Relaxed structures from a DFT study of the etch step (*Si)CH3 + *Si-H → *Si-*Si + CH4(g) (CH4 leaving, with a neighbour's H; once the site has reacted with 2 H2) on 4H-SiC(000-1), with one H on each top C atom

They can include metastable forms, forms that only their symmetry keeps from distorting, and reference structures, such as a clean host or a free molecule. Many lattices were held, and may come from another functional. Learned potentials proposed many of the starting structures, and made any amorphous part.

A slab (48 C, 28 H and 48 Si atoms), relaxed in r2SCAN+rVV10 with the first 36 atoms held:
124
Lattice="10.6518 0 0 -5.3259 9.2248 0 0 0 27.5" pbc="T T F"
H 0 0 6
H 5.326 0 6
H 2.663 1.537 6
H 7.989 1.537 6
H 0 3.075 6
H 5.326 3.075 6
H -2.663 4.612 6
H 2.663 4.612 6
H 0 6.15 6
H 5.326 6.15 6
H -2.663 7.687 6
H 2.663 7.687 6
Si 0 0 7.491
Si 5.326 0 7.491
Si 2.663 1.537 7.491
Si 7.989 1.537 7.491
Si 0 3.075 7.491
Si 5.326 3.075 7.491
Si -2.663 4.612 7.491
Si 2.663 4.612 7.491
Si 0 6.15 7.491
Si 5.326 6.15 7.491
Si -2.663 7.687 7.491
Si 2.663 7.687 7.491
C 3.551 0 8.114
C 8.877 0 8.114
C 0.888 1.537 8.114
C 6.214 1.537 8.114
C -1.775 3.075 8.114
C 3.551 3.075 8.114
C 0.888 4.612 8.114
C 6.213 4.612 8.114
C -1.775 6.15 8.114
C 3.551 6.15 8.114
C -4.438 7.687 8.114
C 0.888 7.687 8.114
Si 8.878 0 9.996
Si 0.885 1.537 9.998
Si 6.21 1.536 9.998
Si -1.778 3.081 10.009
Si 3.545 3.074 9.997
Si 0.889 4.615 10.001
Si 6.217 4.616 10.013
Si -1.779 6.149 10.014
Si 3.561 6.15 10.013
Si -4.436 7.684 10.014
Si 0.889 7.687 10
Si -1.781 9.216 10.011
C -0.002 0.002 10.631
C 2.659 1.536 10.628
C 7.989 1.535 10.623
C 0.002 3.076 10.63
C 5.317 3.074 10.623
C 2.664 4.614 10.633
C 0.002 6.153 10.633
C 2.665 7.69 10.631
C 0 9.223 10.632
C -2.664 4.616 10.668
C 5.339 6.149 10.668
C -2.668 7.676 10.666
Si 5.322 -0.001 12.511
Si 10.647 0.006 12.51
Si 2.654 1.532 12.504
Si 7.988 1.53 12.493
Si 0.008 3.076 12.505
Si 5.301 3.072 12.493
Si 2.666 4.619 12.513
Si 0.007 6.16 12.511
Si 2.668 7.693 12.51
Si -2.668 4.626 12.576
Si 5.356 6.147 12.578
Si -2.673 7.662 12.574
C 1.763 0.004 13.14
C 7.101 0.006 13.14
C -0.895 1.55 13.137
C 4.424 1.531 13.134
C 7.075 3.046 13.1
C 1.781 3.077 13.137
C -0.865 4.613 13.144
C 4.435 4.609 13.15
C 1.783 6.161 13.141
C -0.882 7.69 13.149
C 4.438 7.699 13.143
C -3.533 6.13 13.314
Si 6.924 2.999 14.939
Si 1.749 0.027 15.018
Si 7.089 0.044 15.026
Si 4.38 1.513 15.021
Si -0.893 1.578 15.023
Si 1.797 3.082 15.024
Si -0.705 4.64 15.008
Si 4.405 4.624 15.033
Si 1.805 6.203 15.029
Si -0.888 7.706 15.031
Si 4.413 7.729 15.021
H 7.156 4.428 15.226
Si 7.046 6.189 15.442
C 5.32 0.021 15.621
C 10.629 0.029 15.621
C 2.634 1.54 15.624
C 7.975 1.628 15.626
C 5.214 3.039 15.623
C 0.051 3.069 15.626
C 2.644 4.641 15.623
C 0.06 6.208 15.626
C 2.661 7.758 15.629
H -1.974 4.66 15.67
C 5.2 6.185 15.677
C -2.644 7.786 15.669
H 5.316 0.02 16.724
H 10.637 0.023 16.724
H 2.639 1.533 16.726
H 7.95 1.623 16.727
H 5.274 3.02 16.722
H 0.037 3.086 16.727
H 2.651 4.634 16.726
H 0.051 6.175 16.726
H 2.671 7.743 16.731
H 5.001 6.186 16.76
H -2.547 7.952 16.754
C -3.193 5.544 17.252
H 7.099 4.528 17.449
H -2.137 5.602 17.528
H 6.913 6.221 17.925

A slab (48 C, 28 H and 48 Si atoms), relaxed in r2SCAN+rVV10 with the first 36 atoms held:
124
Lattice="10.6518 0 0 -5.3259 9.2248 0 0 0 27.5" pbc="T T F"
H 0 0 6
H 5.326 0 6
H 2.663 1.537 6
H 7.989 1.537 6
H 0 3.075 6
H 5.326 3.075 6
H -2.663 4.612 6
H 2.663 4.612 6
H 0 6.15 6
H 5.326 6.15 6
H -2.663 7.687 6
H 2.663 7.687 6
Si 0 0 7.491
Si 5.326 0 7.491
Si 2.663 1.537 7.491
Si 7.989 1.537 7.491
Si 0 3.075 7.491
Si 5.326 3.075 7.491
Si -2.663 4.612 7.491
Si 2.663 4.612 7.491
Si 0 6.15 7.491
Si 5.326 6.15 7.491
Si -2.663 7.687 7.491
Si 2.663 7.687 7.491
C 3.551 0 8.114
C 8.877 0 8.114
C 0.888 1.537 8.114
C 6.214 1.537 8.114
C -1.775 3.075 8.114
C 3.551 3.075 8.114
C 0.888 4.612 8.114
C 6.213 4.612 8.114
C -1.775 6.15 8.114
C 3.551 6.15 8.114
C -4.438 7.687 8.114
C 0.888 7.687 8.114
Si 3.552 0.003 10.001
Si 8.875 0.003 10.01
Si 0.886 1.537 10.004
Si 6.215 1.539 10.009
Si 3.554 3.075 10.01
Si 8.875 3.073 10.005
Si 0.888 4.611 10.004
Si 6.213 4.61 10.005
Si -1.777 6.147 10.004
Si 3.552 6.149 10.004
Si -4.439 7.687 10.003
Si 0.89 7.69 10.001
C 5.327 0.002 10.636
C 10.651 0 10.64
C 2.661 1.539 10.639
C -0.002 3.073 10.636
C 2.664 4.611 10.64
C 7.983 4.602 10.637
C 5.326 6.147 10.636
C 0.003 6.155 10.627
C -2.66 7.692 10.627
C 2.666 7.687 10.639
C 7.985 1.543 10.657
C 5.333 3.074 10.657
Si 5.326 0 12.517
Si 2.654 1.54 12.522
Si -0.005 3.079 12.519
Si -2.662 4.613 12.52
Si 2.661 4.611 12.523
Si 5.333 6.147 12.518
Si 0.006 6.16 12.502
Si -2.657 7.697 12.502
Si 2.67 7.681 12.522
Si 5.326 9.222 12.523
Si 7.989 1.542 12.551
Si 5.33 3.077 12.551
C 1.774 0 13.146
C -0.884 4.63 13.106
C 1.776 6.148 13.147
C -3.536 6.162 13.106
C -0.885 7.692 13.143
C -0.887 1.537 13.157
C 4.429 1.532 13.152
C 1.762 3.079 13.157
C 7.11 3.09 13.247
C 4.438 4.612 13.157
C 4.449 7.678 13.156
C 1.776 9.214 13.153
Si 4.373 1.508 15.038
Si 9.735 1.533 15.046
Si 1.702 3.104 15.048
Si 4.449 4.585 15.046
Si -1.012 4.763 14.977
Si -3.357 6.117 14.977
Si 1.78 6.131 15.036
Si 4.501 7.638 15.047
Si -0.872 7.714 15.034
Si -3.57 9.219 15.034
Si 1.782 9.155 15.039
Si 7.013 2.924 15.178
C 5.327 0.002 15.635
C 2.581 1.539 15.639
C -0.145 3.153 15.629
C 2.657 4.603 15.641
C 5.466 6.063 15.628
C 0.012 6.189 15.627
C 2.707 7.618 15.639
C -2.635 7.717 15.626
C 5.321 9.214 15.641
C 7.982 1.42 15.662
C 5.226 3.009 15.66
H 7.547 3.852 16.188
H 2.597 1.525 16.741
H -0.139 3.162 16.732
H 2.652 4.615 16.744
H 5.472 6.072 16.732
H -0.009 6.166 16.728
H 2.69 7.627 16.742
H -2.645 7.688 16.727
H -5.317 9.215 16.743
H -0.008 9.212 16.738
H 8.01 1.402 16.763
H 5.197 3.025 16.761
H -2.226 5.329 17.761
C -2.454 5.266 18.826
H -3.342 5.861 19.041
H 8.009 4.225 19.089
H -1.612 5.645 19.406

A slab (47 C, 24 H and 48 Si atoms), relaxed in r2SCAN+rVV10 with the first 36 atoms held:
119
Lattice="10.6518 0 0 -5.3259 9.2248 0 0 0 27.5" pbc="T T F"
H 0 0 6
H 5.326 0 6
H 2.663 1.537 6
H 7.989 1.537 6
H 0 3.075 6
H 5.326 3.075 6
H -2.663 4.612 6
H 2.663 4.612 6
H 0 6.15 6
H 5.326 6.15 6
H -2.663 7.687 6
H 2.663 7.687 6
Si 0 0 7.491
Si 5.326 0 7.491
Si 2.663 1.537 7.491
Si 7.989 1.537 7.491
Si 0 3.075 7.491
Si 5.326 3.075 7.491
Si -2.663 4.612 7.491
Si 2.663 4.612 7.491
Si 0 6.15 7.491
Si 5.326 6.15 7.491
Si -2.663 7.687 7.491
Si 2.663 7.687 7.491
C 3.551 0 8.114
C 8.877 0 8.114
C 0.888 1.537 8.114
C 6.214 1.537 8.114
C -1.775 3.075 8.114
C 3.551 3.075 8.114
C 0.888 4.612 8.114
C 6.213 4.612 8.114
C -1.775 6.15 8.114
C 3.551 6.15 8.114
C -4.438 7.687 8.114
C 0.888 7.687 8.114
Si 3.552 0.003 10
Si 8.875 0.002 10.011
Si 0.886 1.537 10.003
Si 6.215 1.539 10.009
Si 3.554 3.075 10.011
Si 8.875 3.072 10.005
Si 0.888 4.611 10.003
Si 6.213 4.61 10.005
Si -1.777 6.147 10.004
Si 3.551 6.148 10.003
Si 0.89 7.69 10
Si 6.213 7.687 10.003
C 5.327 0.002 10.635
C 10.651 0 10.64
C 2.661 1.539 10.639
C -0.002 3.073 10.635
C 2.663 4.611 10.64
C 7.983 4.602 10.636
C 5.325 6.147 10.635
C 0.003 6.155 10.626
C -2.66 7.692 10.626
C 2.665 7.686 10.639
C 7.984 1.543 10.658
C 5.333 3.074 10.658
Si 5.326 0 12.516
Si 2.654 1.54 12.521
Si -0.005 3.079 12.517
Si -2.662 4.613 12.519
Si 2.66 4.611 12.522
Si 5.332 6.147 12.517
Si 0.006 6.16 12.5
Si -2.657 7.697 12.5
Si 2.67 7.681 12.521
Si 5.326 9.222 12.522
Si 7.989 1.542 12.552
Si 5.33 3.077 12.552
C 1.774 -0.001 13.146
C -0.883 4.63 13.103
C 1.775 6.148 13.146
C -3.538 6.162 13.103
C -0.885 7.691 13.141
C -0.887 1.536 13.156
C 4.429 1.532 13.151
C 1.762 3.079 13.155
C 4.437 4.612 13.157
C 4.448 7.677 13.155
C 1.775 9.214 13.151
C 7.111 3.091 13.251
Si 4.375 1.508 15.037
Si 9.735 1.532 15.044
Si 1.701 3.103 15.046
Si 4.448 4.584 15.044
Si -1.015 4.761 14.973
Si -3.358 6.114 14.973
Si 1.778 6.129 15.033
Si 4.499 7.637 15.046
Si -0.873 7.712 15.031
Si -3.57 9.217 15.034
Si 1.781 9.155 15.037
Si 7.016 2.928 15.188
C 5.326 0 15.632
C 2.582 1.538 15.637
C -0.145 3.152 15.626
C 2.656 4.602 15.639
C 5.465 6.063 15.626
C 0.009 6.187 15.623
C 2.704 7.618 15.638
C -2.635 7.713 15.624
C 5.321 9.213 15.639
C 7.982 1.419 15.661
C 5.227 3.01 15.661
H 7.547 3.848 16.215
H 2.6 1.527 16.74
H -0.14 3.161 16.729
H 2.651 4.614 16.741
H 5.471 6.072 16.729
H -0.013 6.166 16.725
H 2.686 7.627 16.74
H -2.643 7.683 16.725
H -5.318 9.215 16.742
H -0.008 9.21 16.735
H 8.013 1.395 16.761
H 5.191 3.025 16.761
